Simulation summary

Compound, Symmetry, Functional, Result
CrO12P3TiZn, R3c, r²SCAN+U, effective density of states at the valence band edge at 300 K 5e+20 cm⁻³; energy separation to the next valence band of the same spin 0.00 eV; ΔE to VB top of opposite spin 0.75 eV
PbSe4Sn2Sr, P2/m, r²SCAN+rVV10 shifted to the HSE06 gap, long-wavelength refractive index 3.85; electronic dielectric constant 14.8; 589 nm refractive index 4.53; long-wavelength birefringence 0.088; refractive-index anisotropy at 589 nm 0.369; direct absorption edge (α = 1 μm⁻¹) 0.82 eV